crystal  symmetry  system  theory  remark  frequency up to which the spectral thermal conductivity integrates to 50% of κ_lat [THz]  cutoff phonon mean free path for 50% accumulation of κ_lat [nm]
zincblende SiC  -  Ni on the Si site, defect charge -1, spin moment 3 μB, concentration 1·10²⁰ cm⁻³, RTA solution at T = 300 K, neglecting scattering by free electrons and holes  PBEsol (partly with r2SCAN force constants) + T-matrix and Boltzmann transport  the same calculation in r2SCAN missed its lab check on dopants that give free carriers; the defect's scattering is probably a little low; leaves out scattering by the defect's spin or reorientation; may not be converged in the phonon mesh; from a small supercell, whose images affect the defect strongly  2.9  970
zinc-blende AlP  F-43m  Sb on P's site, neutral, 1e20 defects/cm³, 300 K, relaxation-time approximation  HSE06 (partly with r2SCAN force constants) + T-matrix and Boltzmann transport  the same calculation in r2SCAN missed its lab check  3.8  85